Simulation summary

With r2SCAN+U, we obtain for Cs3FeI5F in Pc a ρ<sub>calc</sub> of 4.17 g cm⁻³.
Calculations on AgAsSe<sub>3</sub> in P2<sub>1</sub>2<sub>1</sub>2<sub>1</sub> with r2SCAN+rVV10 yield a formation energy of -0.09 eV/atom.
Calculations on Li<sub>2</sub>Zn<sub>3</sub>P<sub>2</sub>H<sub>2</sub> in P1 with r2SCAN yield a ρ<sub>calc</sub> of 2.92 g cm⁻³, a formation energy with respect to competing phases of 35 meV/atom, a cohesive energy of 2.52 eV/atom and a density of states at the Fermi energy of 0.06 per eV per atom.
With r2SCAN+rVV10, we obtain for InAlNbTe<sub>5</sub> in P2<sub>1</sub> an average volume per atom of 33.1 Å^3/atom.
With r2SCAN, we obtain for TiSn<sub>2</sub> in Fddd a ρ<sub>calc</sub> of 7.04 g cm⁻³, a cohesive energy of 3.95 eV/atom and a density of states at the Fermi energy of 0.673 per eV per atom.
Calculations on CaZrSe<sub>3</sub> in P2/m with r2SCAN yield a ρ<sub>calc</sub> of 4.32 g cm⁻³, a formation energy with respect to competing phases of 26 meV/atom and a cohesive energy of 4.92 eV/atom.
With r2SCAN+rVV10, we obtain for GeIr<sub>2</sub>O<sub>7</sub> in C2/c an average volume per atom of 10.1 Å^3/atom.
With r2SCAN, we obtain for Co<sub>4</sub>Ni<sub>8</sub>Zn<sub>3</sub>Ga in Pm-3m a ρ<sub>calc</sub> of 8.89 g cm⁻³, a formation energy with respect to competing phases of 110 meV/atom, a cohesive energy of 4.02 eV/atom and a density of states at the Fermi energy of 0.51 per eV per atom.